Simulation summary

| Formula | Space group | Method | Remark | Magnetic moment [μ_B/atom] | measured |
|---|---|---|---|---|---|
| cobalt manganese oxide CoMnO₃ | R-3, No. 148 | PBE | - | 0.00 | saturation moment per atom 0.14 μB (ilmenite, approximate, per formula unit) |
| lithium osmium tantalum oxide Li₂OsTaO₆ | R3, No. 146 | r2SCAN | - | 0.00 | - |
| CaHgF4 | Cmmm | HSE06 | - | 0.00 | - |
| sodium rhodium sulfide NaRh₄S₈ | R3m, No. 160 | r2SCAN | the magnetic order is undecided | 0.14 | - |